{"formula": "ordered Hf₀.₅Zr₀.₅O₂", "sg": "Pc", "case": "C_O-C_O pair, polar orthorhombic phase, Hf and Zr in alternate (001) planes, charge +1, spin 1/2, on the O site with 2 Hf and 2 Zr at a mean 2.19 Å and the O site with 2 Hf and 2 Zr at a mean 2.19 Å, about C1 symmetry, nucleus: Hf with 7 O at 2.05 to 2.26 Å, 4.72 Å from the atom with the most spin", "xc": "r2SCAN on HSE06 geometries", "remark": "hardly checked against measurements for such a metal; this charge is never the stable one; the isotropic part lacks core polarization", "isotropic ¹⁷⁷Hf hyperfine coupling a [MHz]": 10.6, "axial ¹⁷⁷Hf hyperfine coupling b (A∥ = a + 2b) [MHz]": 0.71}
{"formula": "monoclinic hafnium dioxide", "case": "C_O-Ti_Hf pair, charge +1, spin 1/2, on the O site with 3 Hf at a mean 2.08 Å, about C1 symmetry, nucleus: Hf with 6 O at 2.04 to 2.24 Å and 1 C at 2.36 Å, 2.36 Å from the atom with the most spin", "xc": "r2SCAN on HSE06 geometries", "remark": "hardly checked against measurements for such a metal; this charge is never the stable one; the isotropic part lacks core polarization", "isotropic ¹⁷⁷Hf hyperfine coupling a [MHz]": 7.15, "axial ¹⁷⁷Hf hyperfine coupling b (A∥ = a + 2b) [MHz]": 1.78}
{"formula": "zircon-type hafnium orthosilicate", "case": "La_Hf-La_Hf pair, charge 0, spin 1, about C1 symmetry, nucleus: Hf with 8 O at 2.03 to 2.30 Å, 2.09 Å from the atom with the most spin", "xc": "HSE06 hybrid DFT", "remark": "the defect's images may have set the spin's place; the isotropic part lacks core polarization", "isotropic ¹⁷⁷Hf hyperfine coupling a [MHz]": -8.91, "axial ¹⁷⁷Hf hyperfine coupling b (A∥ = a + 2b) [MHz]": -0.30}